Simulation summary

Crystal & System & Method & Remark & Result \\
\hline
the reaction CH2NH2* → CH2* + NH2* on Al/Ru-terminated RuAl(110) & - & rev-vdW-DF2 & not checked against measurements & ΔE of reaction with adsorbates at infinite separation -0.28 eV \\
amorphous sp²-bonded BN & reaction B-N + H2S → B-SH + H-N of one molecule with one B-N bond, at one 1.48 Å bond picked for a low transition state and for a low product, with the attacked B bonded to 3 N, and the leaving N to 3 B at angles of 102° and 143° to the bond & PBE0-D3(BJ) on r2SCAN+rVV10 geometries & the same calculation in r2SCAN+rVV10 missed its lab check on reaction energies; the glass is a bond-switching model; other bonds change too & reaction energy ΔE referenced to the isolated molecule and the bare glass, negative if favorable -2.15 eV \\
hydrogen-terminated silicon (110) with one Si-H bond per top-layer atom & etch step F2(g) → F (on a further H) + F (on the site's own Si), with the surface's Si-Si (the named bond) and Si-H parted, which frees HF, with the surface's Si-Si formed (the first reaction of F2 near the Si-Si back bond of (*Si)(*SiH)2SiF), lateral cell size: 1.25 nm² & HSE06-D3(BJ)//r2SCAN+rVV10 with a ωB97M-V cluster correction & not checked against measurements & energy of the product state with respect to the non-interacting reactants -6.06 eV \\
amorphous SiBCN with 8% H (modelled as Si28B24N54C8H10) & reaction B-C + HBr → B-Br + H-C of one molecule with one B-C bond, at one 1.55 Å bond picked as typical, with the attacked B bonded to 2 N and 1 C, and the leaving C to 2 B and 2 Si at angles of 99°, 111° and 118° to the bond & r2SCAN+rVV10 & this method missed its lab check on reaction energies; the glass is a bond-switching model; this glass's gap and easiest reactions may be those of defects; the molecule splits at another bond first & reaction energy ΔE referenced to the isolated molecule and the bare glass, negative if favorable 0.83 eV \\
the reaction Pt(CH3)2(CO)2* + H* → Pt(CH3)(CO)2* + CH4* on Pt(111) & - & rev-vdW-DF2 & this method puts whole depositions too far uphill; a ligand is bound by another atom than usual & ΔE of reaction with adsorbates at infinite separation -0.14 eV \\
otherwise adsorbate-free GaP(110) surface & reaction AsHC(CH3)3* → AsH* + H* + CH2C(CH3)2(g) (β-hydride elimination; the group's β H atom goes to a surface P atom that is bonded to its site) at two bonded surface atoms (Ga-AsHC(CH3)3 and P-H), 1.25 nm² simulation cell & HSE06-D3(BJ)//r2SCAN+rVV10 & not checked against measurements & reaction energy including product desorption 2.46 eV; energy change of reaction up to the adsorbed products 1.82 eV; energy of desorption of the gaseous product 0.65 eV \\
transformation of surface-bound Hf(NH)Br into surface-bound Hf(HBr)N on the hafnium/nitrogen-terminated (100) face of HfN & - & optB88-vdW//rev-vdW-DF2 & this method puts whole depositions too far uphill & ΔE of reaction with adsorbates at infinite separation 3.35 eV \\
amorphous InGaZnO4 & reaction Ga-O + HBr → Ga-Br + H-O of one molecule with one Ga-O bond, at one 1.84 Å bond picked as typical, with the attacked Ga bonded to 4 O, and the leaving O to 2 Ga and 1 Zn at angles of 115° and 122° to the bond & r2SCAN+rVV10 & this method missed its lab check on reaction energies; a learned potential made the glass; other bonds change too; the search is unsure in glasses with a metal; the molecule splits at another bond first; the attacked bond doesn't fully break & reaction energy ΔE referenced to the isolated molecule and the bare glass, negative if favorable 1.67 eV \\
dissociation of adsorbed CH$_{3}$OH into adsorbed CH$_{2}$OH and H on the Rh(211) surface precovered with 1.7 MeCp ligands per nm² & periodic surface cell of 1.78 square nanometres & rev-vdW-DF2 & not checked against measurements; the layer has a lower arrangement that the search missed & ΔE of reaction with adsorbates at infinite separation -0.34 eV \\
the reaction Si3H8* → SiH3SiH2SiH2* + H* on Si-terminated CoSi2(111) precovered with 2.7 Me-amd per nm² & 1.49 nm² cell, Me-amd: N,N'-dimethylacetamidinate & r2SCAN+rVV10//rev-vdW-DF2 & not checked against measurements; the layer rearranges into a lower form than its reference; the layer has a lower arrangement that the search missed & ΔE of reaction with adsorbates at infinite separation -0.92 eV \\
reaction Ni(tmeda)Cl* + Al(CH3)3Cl* → Ni(tmeda)(CH3)Cl* + Al(CH3)2Cl* on Al-terminated NiAl(100) & tmeda: tetramethylethylenediamine & rev-vdW-DF2 & this method puts whole depositions too far uphill; a bond is so stretched that an adsorbate may be little more than its pieces & ΔE of reaction with adsorbates at infinite separation 0.58 eV \\
elementary step Al(CH$_{3}$)$_{2}$BrCl* → Al(CH$_{3}$)BrCl* + CH$_{3}$* on the Al-terminated D0₂₃-ZrAl$_{3}$(110) slab & - & r2SCAN+rVV10//rev-vdW-DF2 & this method puts whole depositions too far uphill & ΔE of reaction with adsorbates at infinite separation -0.49 eV \\